Calculated properties

Si4C3Ge (I-42m) was studied in DFT-HSE06, where its calculated Eg equals 0.85 eV.